HSE predicts that NaNd3MnTi3O12 (P1) (remark: 4f levels left out) has a calculated minimum direct band gap of 2.43 eV.
r2SCAN+rVV10 gives Sc2GeTe (R-3m) a K_0 of 74 GPa.
r2SCAN+rVV10 gives ZnBeSe2 (I-42d) (remark: no self-trapped carrier was found) a self-trapping energy of the hole polaron of 0.00 eV.
HSE predicts that Mg7Ta16VO48 (Fmmm) has an enthalpy of formation of -2.96 eV/atom.